Calculated properties

bare, unpassivated (-111) surface of the monoclinic polymorph of ZrO₂, surface Zr atom (bonded to 6 O and H; 0.8 Å below the adsorbate-free surface's top heavy atom; one of 2 alike) beside reacted trisilylamine (split into SiH3 (on O) and H6NSi2 (on Zr)), adsorbed at a surface density of 0.75 × 10¹⁴ per cm²
functional: PBEsol ΔSCF on r²SCAN+rVV10 geometries
remark: its lab check passed, but had no case like this; other products may be lower; less sure for a transition metal in a compound
ΔEB(Zr 3d5/2) relative to the substrate line: -0.14 eV